Calculated properties

Calculations on ZnBaCl$_4$ in Pbcn with r2SCAN yield a computed E$_{gap}$ of 5.4 eV.

With PBEsol, we obtain for the (10-10) In$_2$AuPd surface in P-3m1 (film thickness 3.6 Å) (remark: doubtful) a N(E) within ~0.2 eV of E$_F$ of 0.481 states/eV per atom.

With PBEsol, we obtain for a (110) film of Ta2W (about 9 Å thick ({611} on the underlying cubic axes), with Mo for the outermost W) a N(E) within ~0.2 eV of E$_F$ of 1.035 states/eV per atom.

With PBEsol, we obtain for Co at the Cr position (12-fold site) in CrLaOSe$_2$ in C2/m (sublattice concentration 1/6) a N(E) within ~0.4 eV of E$_F$ of 0.200 states/eV per atom, a spin polarization near the Fermi level of 45.10 %, a M$_{tot}$ per cell of 15.35 μB and a largest single-site spin moment (m$_{max}$) of 2.851 μB.

With r2SCAN, we obtain for the (1 0 0) Ni$_8$Ir$_2$Fe surface in C2/m (film thickness 12.3 Å) a magnetic moment of 1.0 μB/atom.

With WC, we obtain for the (0001) Fe$_4$Mn surface in R-3m (film thickness 8.0 Å) (remark: doubtful: it includes the strain energy of another functional's geometry) a γ$_{surf}$ of 3.4 J m-2.

With PBEsol, we obtain for Al$_3$PdCa$_3$Ge$_2$ in P31m a N(E) within ~0.4 eV of E$_F$ of 0.381 states/eV per atom.

With HISS, we obtain for a neutral vacant O site (site 1 of 3) in a sheet of PdN$_2$O$_6$ (calculated in a cell of 36 atoms) (remark: doubtful) an ionisation energy of 9.2 eV.

Calculations on AlTiN$_2$ in P3m1 with PET-OMat-S (machine-learned potential) yield an atomic volume of 12 Å^3/atom.

With PET-MAD-S 1.6 (machine-learned potential), we obtain for the (1 0 0) B$_2$NP surface in Pmn2$_1$ (film thickness 7.2 Å) a γ$_{surf}$ of 0.3 J m-2.

Calculations on the (1 0 0) Pd$_6$Ca$_2$Sb surface in C2/m (film thickness 14.2 Å) with HSE06 (remark: doubtful: it includes the strain energy of another functional's geometry) yield a γ$_{surf}$ of 1.1 J m-2.

With HSE06, we obtain for a sheet of MgGeF4 in P1 (1 layer) (remark: doubtful: it includes the strain energy of another functional's geometry) a formation energy of -2.9 eV/atom.

With HSE06, we obtain for the (1 1 0) antifluorite rubidium oxide surface (film thickness 14.2 Å) a computed E$_g$ (direct) of 1.770 eV.

With r2SCAN, we obtain for In at the Sn position (site 1 of 4) in Sn$_4$CuAu$_3$ in P-3m1 (sublattice concentration 1/24) a substitution energy of -0.3 eV.

Calculations on the (0 1 0) Zr$_2$Ni$_2$Ge$_3$ surface in Cmcm (film thickness 8.5 Å) with HSE06 yield a computed E$_{gap}$ of 0.0 eV.

With mBEEF, we obtain for TaSi2 in P3112 a N(E) within ~0.4 eV of E$_F$ of 0.292 states/eV per atom.

With SCAN, we obtain for the (11-20) SrLi$_4$As$_2$ surface in R-3m (film thickness 6.6 Å) a conduction band minimum below the vacuum level of 3.1 eV.

Calculations on ScZr8 in P6/mmm with HSE12 yield a N(E) within ~0.2 eV of E$_F$ of 0.377 states/eV per atom.

With r2SCAN+SOC, we obtain for a neutral H interstitial defect in Al$_5$Rh$_4$Ir in P4/mmm (calculated in a cell of 40 atoms) a N(E) within ~0.4 eV of E$_F$ of 0.328 states/eV per atom.

With EV93, we obtain for an ultrathin sheet of Mo$_2$TiS$_5$Se in Cm (layer count 1) (remark: doubtful) a conduction band minimum below the vacuum level of 5.4 eV.

Calculations on a (010) film of TiSiO4 (about 9 Å thick (on the ordered crystal's own axes), with Se for the outermost O) with HSE06 (remark: doubtful: the run may have ended in a false, metastable or unconverged electronic or spin state) yield a magnetic moment of 0.1 μB/atom.

Calculations on In substituting for Sn in NiAs-type SnCu in P63/mmc (12.5% In) with BEEF-vdW yield a N(E) within ~0.4 eV of E$_F$ of 0.380 states/eV per atom.

Calculations on a neutral vacant Mo site (site 1 of 2) in Mo$_3$WTa$_4$ in Pmmm (calculated in a cell of 32 atoms) with HSE06 yield a N(E) within ~0.4 eV of E$_F$ of 0.701 states/eV per atom.

With r2SCAN+D4, we obtain for the (11-20) Rb$_3$OI surface in P6$_3$/mmc (film thickness 15.4 Å) a conduction band minimum below the vacuum level of 0.8 eV.